DFT results

| Compound | Space group | Case | Method | Remark | Result |
|---|---|---|---|---|---|
| Ag₂PdCoF₆ | P1̄ | (110) facet, 12.8 Å film | HSEsol | - | maximum spin magnetic moment on a single atom 3.219 μB |
| BaCa2Mg2Sn2 | R-3m | (10-11) surface, 4.3 Å film | HSE | - | E_vac − E_F 3.18 eV |
| MgFe₂ | P6₃/mmc | - | r2SCAN+rVV10 | - | magnetic moment per atom 1.64 μB/atom |
| Mg₂PdAu₈ | C2/m | (001) facet, 18.6 Å film | r²SCAN | - | E_vac − E_F 4.71 eV |
| gamma-Nb₄N₃ | - | point defect Hf_Nb (5-fold site), 1 in 20 | r2SCAN+SOC | - | N(E) within ~0.4 eV of E_F 0.382 states/eV per atom |
| BeGePAs | I2₁2₁2₁ | point defect Be_As⁰, 64-atom cell | SOGGA | - | total spin magnetic moment of the cell 1 μB; maximum spin magnetic moment on a single atom 0.140 μB |
| Ag₃VTe₄ | Pmn2₁ | point defect Br_Te (site 3 of 3), 1 in 16 | r²SCAN | doubtful: a label or description may not fit the structure that was computed | mean dopant-site bond length (CN = 4) 3.327 Å |
| Mg₈ScPt₆ | R3̄ | (101̄1) facet, 12.3 Å film | GGA-PBEsol | - | surface energy 1.29 J/m² |
| KUF₆ | R3̄ | (112̄0) facet, 7.7 Å film | HSE | - | magnetic moment per atom 0.12 μB/atom |
| PbHgSSe | P3m1 | point defect Ag_Pb, 1 in 9 | BLYP | doubtful: it includes the strain energy of another functional's geometry | energy of substitution 1.55 eV |
| La₃Pt₃P₂ | Cmcm | - | r²SCAN | - | N(E) within ~0.4 eV of E_F 0.431 states/eV per atom |
| Ru₂CoNi₂Al₅ | P4/mmm | (110) facet, 6.2 Å film | HSE | - | magnetic moment per atom 0.06 μB/atom |
| MnGaGe | P4/nmm | point defect Cu_Ge, 1 in 8 | PET-OMat-S (machine-learned potential) | - | energy of substitution 0.39 eV |
| tau-MnAl | P4/mmm | Mg substituting for Mn, 1 in 16 | GGA-PBEsol | - | energy of substitution 1.24 eV |
| Sn₃Pb | I4̄2d | - | PET-MAD-S 1.6 (machine-learned potential) | - | highest zone-center phonon frequency of the computed cell 129.1 cm⁻¹; enthalpy of mixing ΔH_mix with respect to pure I41/amd tin and I41/amd lead 6.734 meV atom⁻¹ |
| Zr₃RuRh₂ | P3̄m1 | (101̄0) facet, 11.9 Å film | PET-OMAD-S (machine-learned potential) | - | surface energy 1.73 J/m² |
| Hf₂Ta₃Si₄ | P2₁/c | - | HSE | doubtful: it includes the strain energy of another functional's geometry | heat of formation -0.86 eV/atom |
| Mo₂W₃Al | Cm | - | optB88-vdW | doubtful: it includes the strain energy of another functional's geometry | formation energy referenced to the C2/m phases of Mo₅Al and W₅Al -14.22 meV atom⁻¹ |
| GaSF | - | point defect v_S⁰ in a sheet, 48-atom cell | HSE12s | doubtful | electron affinity χ 4.12 eV |
| Sc₇Te | Cmcm | point defect S_Te, 1 in 4 | HSE | - | N(E) within ~0.4 eV of E_F 0.851 states/eV per atom |
| ordered Sr₂Al₂.₅Ga₀.₅ | Amm2 | - | SG4 | - | heat of formation -0.20 eV/atom |
| ordered Rb₀.₅K₀.₅N₂ | C2/m | (010) facet, 8.9 Å film | LDA | - | E_vac − E_F 1.65 eV |
| Ba₂Zn₂Al | C2/m | point defect Ag_Zn (9-fold site), 1 in 12 | OFR2 | - | N(E) within ~0.4 eV of E_F 0.770 states/eV per atom |
| Mn₂AlO₆ | - | (101̄0)-oriented film, about 8 Å thick (on the ordered crystal's own axes), with Cr for the outermost Mn | r²SCAN | doubtful | IP 7.81 eV |